Computed values

According to DFT-r2SCAN, ScGaAl8N10 (space group Cm) has a volume of 10.9 Å³ per atom.

At the DFT (LDA) level, an orthorhombic CoAsS(010) slab (space group Pca2_1) (d_slab = 16.5 Å) (remark: doubtful: it includes the strain energy of another functional's geometry) shows a surface energy γ of 1.65 J m⁻².

According to PET-OMAD-S+D3(BJ) (machine-learned potential), a nanosheet of rhombohedral SnCu2Br6 (space group R-3) (N = 2 layers) has a cleaving energy of 0.41 J m⁻².

According to BEEF-vdW, orthorhombic Ti3PN (space group Cmcm) (remark: doubtful: it includes the strain energy of another functional's geometry) has an E_form of -1.37 eV/atom.

According to DFT-r2SCAN, a (110) film of MgTiCuIn (about 11 Å thick, with Ga for the outermost In) has a near-Fermi-level density of states (DOS, window half-width ≈ 0.2 eV) of 0.490 states/eV per atom, a degree of spin polarisation around E_F of 11.35 % and a maximum local spin moment of 0.890 Bohr magnetons.

According to MACE-MPA-0 (machine-learned potential), orthorhombic Bi4Y3La2Sb (space group Imm2) has a volume of 33.6 Å³ per atom.

According to DFT-PBEsol, the (001) surface of Fe6CoPd5 (space group Immm) (5.6 Å film) has a near-Fermi-level density of states (DOS, window half-width ≈ 0.2 eV) of 0.933 states/eV per atom, a degree of spin polarisation around E_F of -65.38 % and a maximum local spin moment of 3.095 Bohr magnetons.

According to DFT-HSE06, a tetragonal SnTe3(100) slab (space group P4/nmm) (d_slab = 8.8 Å) (remark: doubtful: it includes the strain energy of another functional's geometry) has a surface energy γ of 0.15 J m⁻².

According to DFT-PBEsol, a Cu atom occupying an Ir lattice site (Cu_Ir) in cubic IrCa6Sr2 (space group Fm-3m) (1/4 substitution) (remark: doubtful) has a substitutional energy of 1.09 eV.

According to DFT-r2SCAN, Nb substituting for Mo in Ni2Mo3O8 (space group P63mc) (1 in 6) has a maximum local spin moment of 1.671 Bohr magnetons.

According to r2SCAN+rVV10+SOC, orthorhombic AgW7 (space group Cmmm) has a near-Fermi-level density of states (DOS, window half-width ≈ 0.2 eV) of 0.431 states/eV per atom.

At the r2SCAN+D4 level, a trigonal ZnCd2SSe2(11-20) slab (space group P3m1) (d_slab = 8.3 Å) shows an IP of 6.10 eV.

At the DFT-HSE06 level, orthorhombic Sn3Pd2RhYLa2 (space group Amm2) (remark: doubtful: it includes the strain energy of another functional's geometry) shows an E_form of -1.11 eV/atom.

At the DFT-PBEsol level, Nb substituting for W in HfW4O12 (space group I4/mmm) (1 in 16) shows a near-Fermi-level density of states (DOS, window half-width ≈ 0.4 eV) of 0.272 states/eV per atom.

According to DFT (LDA), an orthorhombic PdK2S2(010) slab (space group Cmc2_1) (d_slab = 17.2 Å) (remark: doubtful: it includes the strain energy of another functional's geometry) has a surface energy γ of 0.58 J m⁻².

At the HISS level, the (100) surface of MgPt2In (space group I4/mmm) (6.2 Å film) shows a calculated band gap E_g of 0.00 eV.

According to HSE03, orthorhombic AuPd2Hf2 (space group Cmcm) has a near-Fermi-level density of states (DOS, window half-width ≈ 0.2 eV) of 0.445 states/eV per atom.

According to DFT-r2SCAN, a Mg atom occupying an Ag lattice site (Mg_Ag) in tetragonal Zn3AgLa4 (space group P4/mmm) (1/4 substitution) has a substitutional energy of 0.36 eV.

According to MS0, a rhombohedral La2Se3(0001) slab (space group R-3c) (d_slab = 6.5 Å) has an IP of 4.50 eV.

According to DFT-r2SCAN, Mn substituting for Ti in β-Al2TiO5 (space group Cmcm) (1 in 6) has a substitutional energy of 4.34 eV.

According to DFT-HSE06, tetragonal LiAg2PO4 (space group I-4) (remark: doubtful: it includes the strain energy of another functional's geometry) has an E_form of -1.66 eV/atom.

According to DFT-PBEsol, a neutral vacancy on the Ru sublattice (V_Ru) in hexagonal RuBa3N3 (space group P6_3/m) (28-atom supercell, elemental reference states) has an E_form of 3.31 eV.

According to mBEEF, a neutral Co-on-Ni antisite in MgCoNi2C (space group P4/mmm) (30-atom cell, from the pure elements) (remark: doubtful: it includes the strain energy of another functional's geometry) has an E_form of 0.27 eV.

According to DFT-PBEsol, Sc3Rh2PdGa3 (space group P-62m) (remark: doubtful) has a near-Fermi-level density of states (DOS, window half-width ≈ 0.2 eV) of 0.635 states/eV per atom.

At the EAM (force field) level, an orthorhombic Ni3Co4(110) slab (space group Immm) (d_slab = 4.0 Å) shows a surface energy γ of 3.06 J m⁻².

At the r2SCAN+SOC level, a Bi atom occupying a W lattice site (Bi_W) in hexagonal WNb4C2N3 (space group P-6m2) (1/4 substitution) shows a near-Fermi-level density of states (DOS, window half-width ≈ 0.4 eV) of 0.406 states/eV per atom.

At the WC level, cubic Cu4AlTa (space group F-43m) shows a calculated band gap E_g of 0.00 eV.

At the r2SCAN+D3(BJ) level, Al3InCu2 (space group Fmm2) shows a near-Fermi-level density of states (DOS, window half-width ≈ 0.4 eV) of 0.325 states/eV per atom.

At the DFT-r2SCAN level, a Gd atom occupying a Cd lattice site (Gd_Cd) in tetragonal CdSiP2 (space group I-42d) (1/8 substitution) (remark: doubtful) shows a total spin magnetic moment of the cell of 7.778 Bohr magnetons and a maximum local spin moment of 7.173 Bohr magnetons.

According to DFT-PBEsol, neutral Xe at an interstitial site (Xe_i) in tetragonal Ga4Cu3IrSr2 (space group P-4m2) (30-atom simulation cell) has a near-Fermi-level density of states (DOS, window half-width ≈ 0.4 eV) of 0.436 states/eV per atom.

At the GLLB-SC level, a nanosheet of tetragonal CaHI (space group P4/nmm) (N = 3 layers) (remark: doubtful: the result may owe much to the strain of another method's geometry) shows a calculated E_g (direct) of 6.281 eV.

At the DFT-r2SCAN level, a neutral vacancy on the Co sublattice (V_Co) (next to 4 Co, 6 Cu and 2 Ni) in orthorhombic Cu4NiCo3 (space group Amm2) (32-atom supercell, elemental reference states) shows an E_form of 1.18 eV.